Simulation summary

| Crystal | Space group | Case | Method | Remark | Result |
|---|---|---|---|---|---|
| (101) surface of α-cristobalite SiO₂ with 4.9 Q³ silanols/nm² | - | band of the rock of CH3 bonded to C (mixed with the Hf-O stretch of O bonded to C and Hf; the 3rd highest in wavenumber of 3 such; one mode per cell) at the reacting site after the step O-HfCl3* + iPrOH → O-HfCl2(OiPr)* + HCl (earlier: HfCl4 binds at O-H and loses Cl as HCl), 1.6 nm² cell | DFT-PBEsol | such values missed their lab check in r2SCAN+rVV10; another conformer than in r2SCAN+rVV10; the product may have lower forms | harmonic normal-mode frequency 550 cm⁻¹ |
| clean Si(001)-(2×1) surface | - | band of the Ge-H stretch of GeH bonded to three Si (one mode per cell) at the reacting site after the step SnH4(g) → SnH3* + H* (at neighbouring atoms of two dimers in one row (bare Ge and bare Ge)), 2.4 nm² cell | r2SCAN+rVV10 | the product may have lower forms | harmonic normal-mode frequency 2056 cm⁻¹; anharmonicity-corrected wavenumber (Morse model) 1975 cm⁻¹; harmonic frequency with H replaced by D 1463 cm⁻¹ |
| β-Si₃N₄(0001) surface terminated with 6.0 NH₂ and 6.0 NH per nm² | - | band of the Si-N stretch of NH2 bonded to Hf and Si (mixed with the motion of the slab's own bonds; 5 modes per cell) at the reacting site before the step N-HfCl3* + N2H4 → N-HfCl2(NHNH2)* + HCl (earlier: HfCl4 binds at N-H and loses Cl as HCl), 1.5 nm² cell | r2SCAN+rVV10 | such values missed their lab check in r2SCAN+rVV10 | ω_harm (intensity-weighted mean) 790 cm⁻¹; harmonic frequency with H replaced by D 760 cm⁻¹ |
| bare Ta(110) | - | band of the bend of CH bonded to two C and Ta (the lower in wavenumber of 2 such; one mode per cell) at the reacting site after the step RuCp2 → Ru(C5H5)* + C5H5*, 1.2 nm² cell | r2SCAN+rVV10 | such values missed their lab check in r2SCAN+rVV10; the product may have lower forms | harmonic normal-mode frequency 599 cm⁻¹; harmonic frequency with H replaced by D 433 cm⁻¹ |
| 4H-SiC | - | complex of a Si antisite on the C site and substitutional Sc on the Si site, 4H polytype, charge +3, Cs symmetry, local vibrational mode: the 3rd highest of 3, mostly of atoms other than the defect's Si, in a phonon gap | DFT (r2SCAN) | its lab check passed, but had no case like this | mode frequency (harmonic) 645 cm⁻¹ |
| iridium(111) carrying a quarter monolayer of oxygen in fcc hollows, (2×2) | - | band of the bend of CH bonded to two C and Ru (mixed with the bend of CH bonded to two C and Ir; the 3rd highest in wavenumber of 6 such; 3 modes per cell) at the reacting site after the step RuCp2 → Ru(C5H5)* + C5H5*, 1.0 nm² cell | DFT-PBEsol | such values missed their lab check in r2SCAN+rVV10; the product may have lower forms | ω_harm (intensity-weighted mean) 1026 cm⁻¹ |
| zinc-blende InP | F-43m | interstitial P, charge +1, Cs symmetry, local vibrational mode: the 3rd highest of 7 found about its light atoms, mostly of atoms other than the defect's P | DFT (r2SCAN) | - | mode frequency (harmonic) 375 cm⁻¹; harmonic vibrational frequency (64-site supercell, single k-point) 374 cm⁻¹ |
| bare Ru(0001) | - | band of the C-H stretch of CH bonded to two C and Ru (4 modes per cell) at the reacting site before the step C5H5* → C5H4* + H* (earlier: Cp is adsorbed alone), 1.0 nm² cell | rev-vdW-DF2 | such values missed their lab check in r2SCAN+rVV10 | ω_harm (intensity-weighted mean) 3077 cm⁻¹ |
| diamond-cubic Ge | - | complex of a lattice vacancy and a substitutional C impurity, at the measured lattice, charge -3, C3v symmetry, local vibrational mode: the only one, 2-fold degenerate | DFT-PBEsol | - | harmonic vibrational frequency (64-site supercell, single k-point) 640 cm⁻¹ |
| bare (0001) surface of α-Al₂O₃ | - | band of the Hf-Cl stretch of Cl bonded to Hf (mixed with the motion of the slab's own bonds; 2 modes per cell) at the reacting site before the step HfCl3* → HfCl2* + Cl* (earlier: HfCl4 dissociates at its bond to Cl), 1.4 nm² cell | DFT-PBEsol | such values missed their lab check in r2SCAN+rVV10; other bonds also changed, which the equation doesn't show; less sure, as it couples to atoms that were held | ω_harm (intensity-weighted mean) 375 cm⁻¹ |
| 2H-WSe₂ | - | complex of substitutional N on the Se site and substitutional Cl on the Se site, 2H polytype, at the measured lattice, charge 0, C3v symmetry, local vibrational mode: the 2nd highest of 3 | DFT (r2SCAN) | - | mode frequency (harmonic) 576 cm⁻¹; harmonic vibrational frequency with the defect's ¹⁴N replaced by ¹⁵N 558 cm⁻¹; harmonic LVM wavenumber, ³⁷Cl replacing ³⁵Cl at the defect Cl atom 575 cm⁻¹ |
| InGaZnO₄ (amorphous, surface OH: 6.9 nm⁻²) | - | band of the Ga-O stretch of OH bonded to Ga (the higher in wavenumber of 2 such; one mode per cell) at the reacting site before the step O-ZrCl3* + H2O → O-ZrCl2(OH)* + HCl (earlier: ZrCl4 binds at O-H and loses Cl as HCl), 1.2 nm² cell | DFT-PBEsol | such values missed their lab check in r2SCAN+rVV10; one small patch, and a learned potential made the glass; other bonds also changed, which the equation doesn't show | harmonic normal-mode frequency 667 cm⁻¹ |
| ferroelectric orthorhombic HfO₂ | - | complex of interstitial H and an O vacancy defect, charge -3, at a 3-fold site of O, C1 symmetry, local vibrational mode: the 2nd highest of 3 | RPBE at r2SCAN's lattice | the structure may be metastable in r2SCAN | mode frequency (harmonic) 1188 cm⁻¹ |
| wurtzite AlN | P63mc | B on Al's site next to Ga on Al's site, charge +1, C1 symmetry, local vibrational mode: the 2nd highest of 2 | DFT (r2SCAN) | - | mode frequency (harmonic) 954 cm⁻¹; harmonic LVM frequency for ¹⁰B instead of ¹¹B at the defect B site 982 cm⁻¹ |
| clean GaAs(110) slab | - | band of the antisymmetric C-H stretch of CH3 bonded to Si (6 modes per cell) at the reacting site after the step SiMe3(NMe2) → SiMe3* + NMe2*, 1.4 nm² cell | DFT-PBEsol | the product may have lower forms | ω_harm (intensity-weighted mean) 3024 cm⁻¹ |
| zircon (ZrSiO₄) | - | complex of interstitial H and substitutional P on the Si site, charge 0, Cs symmetry, local vibrational mode: the highest of 5, mainly a stretch of P-H | RPBE at r2SCAN's lattice | rough, as the stretch pulls hard on its neighbours | mode frequency (harmonic) 2535 cm⁻¹ |
| wurtzite GaN | - | complex of interstitial F and substitutional Zn on the Ga site, charge -1, Cs symmetry, local vibrational mode: the highest of 6, mostly of atoms other than the defect's F | RPBE at r2SCAN's lattice | may lie within the host's longitudinal optical band | mode frequency (harmonic) 760 cm⁻¹ |
| bixbyite In₂O₃ | - | complex of a native O interstitial and substitutional W on the In site, charge +1, C1 symmetry, local vibrational mode: the highest of 5, mainly a stretch of W-O | HSE06 at r2SCAN's lattice | its lab check passed, but had no case like this | mode frequency (harmonic) 870 cm⁻¹ |